According to DFT-PBEsol, AlGa7As4Sb4 (#6) has a ΔH_mix relative to Ga2AsSb (R3m) and Al2AsSb (R3m) of -3.759 meV per atom.